Computed values

compound & space group & theory & result \\
\hline
cesium uranium zirconium telluride (CsUZrTe5) & Pmma & r2SCAN+rVV10 & occupied Zr 4d band centre relative to EF -2.54 eV; Te 5s PDOS per atom integrated over occupied states 1.8; occupied Te 5s band centre relative to EF -10.82 eV; Te 5p PDOS per atom integrated over occupied states 4.4; occupied Te 5p band centre relative to EF -2.35 eV \\
YFe2SiC & Cmcm & DFT-r2SCAN & occupied C 2p band centre relative to EF -3.55 eV \\
EuCd2P2 & P-3m1 & DFT-r2SCAN & occupied P 3p band centre relative to EF -3.54 eV \\
intermetallic Ca2InBi3 & C2/c & r2SCAN+rVV10 & occupied Bi 6p band centre relative to EF -2.26 eV \\
AgGeS2 & Pmn21 & DFT-r2SCAN & occupied S 3p band centre relative to EF -3.59 eV \\
titanium tantalum aluminum carbide (Ti2TaAlC2) & P63/mmc & DFT-r2SCAN & occupied C 2p band centre relative to EF -4.21 eV \\
copper aluminum telluride (Cu5Al2Te7) & C2 & r2SCAN+rVV10 & occupied Te 5p band centre relative to EF -2.94 eV \\
Tl3Cu2PdBr8 & P-3m1 & r2SCAN+U+rVV10 & occupied Pd 4d band centre relative to EF -3.01 eV; Br 4p PDOS per atom integrated over occupied states 5.4; occupied Br 4p band centre relative to EF -2.73 eV \\
tin telluride (Sn5Te7) & P-3m1 & r2SCAN+rVV10 & occupied Te 5p band centre relative to EF -2.76 eV \\
Ag2GaSnTe4 & Fmm2 & r2SCAN+rVV10 & occupied Sn 5s band centre relative to EF -7.20 eV; Sn 5p PDOS per atom integrated over occupied states 2.0; Te 5s PDOS per atom integrated over occupied states 1.7; occupied Te 5s band centre relative to EF -11.70 eV; Te 5p PDOS per atom integrated over occupied states 4.4; occupied Te 5p band centre relative to EF -3.07 eV \\
La4GeP2S & P2/m & r2SCAN+rVV10 & occupied Ge 4p band centre relative to EF -0.86 eV; P 3p PDOS per atom integrated over occupied states 3.9; occupied P 3p band centre relative to EF -2.04 eV; S 3p PDOS per atom integrated over occupied states 4.7; occupied S 3p band centre relative to EF -3.71 eV \\
barium hafnium copper arsenide (BaHf2CuAs4) & Cmcm & DFT-r2SCAN & occupied As 4s band centre relative to EF -10.68 eV; As 4p PDOS per atom integrated over occupied states 4.1; occupied As 4p band centre relative to EF -2.60 eV \\
Th4Sb2AsP & P2/m & r2SCAN+rVV10 & occupied Sb 5p band centre relative to EF -2.69 eV; As 4s PDOS per atom integrated over occupied states 1.4; occupied As 4s band centre relative to EF -11.19 eV; As 4p PDOS per atom integrated over occupied states 3.6; occupied As 4p band centre relative to EF -3.35 eV; P 3p PDOS per atom integrated over occupied states 3.6 \\
lithium europium cobalt phosphide (LiEuCo4P4) & P4/mmm & DFT-r2SCAN & occupied P 3p band centre relative to EF -4.87 eV \\
skutterudite PrOs4As12 & - & DFT-r2SCAN & occupied As 4p band centre relative to EF -3.28 eV \\
sodium cerium chromium selenide (Na2CeCrSe4) & P2/m & DFT-r2SCAN & occupied Se 4p band centre relative to EF -2.89 eV \\
TiTa2Se4S2 & P3m1 & r2SCAN+rVV10 & occupied S 3p band centre relative to EF -3.06 eV \\
GdAuAs2 & Pnma & DFT-r2SCAN & occupied As 4s band centre relative to EF -10.97 eV; As 4p PDOS per atom integrated over occupied states 3.6; occupied As 4p band centre relative to EF -3.12 eV \\
potassium uranium titanium selenide (K2U2TiSe6) & C2/m & r2SCAN+rVV10 & occupied Ti 3d band centre relative to EF -2.12 eV; Se 4p PDOS per atom integrated over occupied states 4.6; occupied Se 4p band centre relative to EF -3.19 eV \\
La6AsSe2S3 & C2/m & r2SCAN+rVV10 & occupied As 4p band centre relative to EF -2.64 eV; Se 4p PDOS per atom integrated over occupied states 4.5; occupied Se 4p band centre relative to EF -4.29 eV; S 3p PDOS per atom integrated over occupied states 4.5; occupied S 3p band centre relative to EF -4.69 eV \\
Cu5Ge2S7 & C2 & DFT-r2SCAN & occupied S 3p band centre relative to EF -4.20 eV \\
Y2GeP & Cmcm & DFT-r2SCAN & occupied P 3p band centre relative to EF -2.72 eV \\
lanthanum tin telluride (LaSnTe) & I4/mmm & r2SCAN+rVV10 & occupied Sn 5p band centre relative to EF -1.95 eV; Te 5s PDOS per atom integrated over occupied states 1.6; occupied Te 5s band centre relative to EF -10.64 eV; Te 5p PDOS per atom integrated over occupied states 4.4; occupied Te 5p band centre relative to EF -2.34 eV \\
lanthanum copper sulfide (La2CuS4) & P21/m & DFT-r2SCAN & occupied S 3p band centre relative to EF -3.26 eV \\
potassium cerium mercury sulfide (K3Ce2HgS6) & C2/m & r2SCAN+rVV10 & occupied Hg 5d band centre relative to EF -6.84 eV; S 3p PDOS per atom integrated over occupied states 4.8; occupied S 3p band centre relative to EF -2.38 eV \\
ytterbium copper antimonide (YbCuSb) & P63/mmc & DFT-r2SCAN & occupied Sb 5s band centre relative to EF -10.48 eV; Sb 5p PDOS per atom integrated over occupied states 3.9; occupied Sb 5p band centre relative to EF -3.53 eV \\
La3ZrSb5 & P63/mcm & r2SCAN+rVV10 & occupied Sb 5s band centre relative to EF -9.13 eV; Sb 5p PDOS per atom integrated over occupied states 3.5; occupied Sb 5p band centre relative to EF -2.38 eV \\
rock-salt SnAs & Fm-3m & DFT-r2SCAN & occupied As 4p band centre relative to EF -3.27 eV \\
strontium gadolinium iron carbide (SrGdFe4C4) & P4/mmm & DFT-r2SCAN & occupied C 2p band centre relative to EF -4.59 eV \\
GeNb4Te4 & Pbam & r2SCAN+rVV10 & occupied Te 5s band centre relative to EF -11.15 eV; Te 5p PDOS per atom integrated over occupied states 4.2; occupied Te 5p band centre relative to EF -2.71 eV \\
thallium chromium telluride (TlCrTe2) & P-3m1 & r2SCAN+rVV10 & occupied Te 5s band centre relative to EF -11.47 eV; Te 5p PDOS per atom integrated over occupied states 4.4; occupied Te 5p band centre relative to EF -2.97 eV \\
Ge5Se4S & C2/m & DFT-r2SCAN & occupied S 3p band centre relative to EF -4.19 eV \\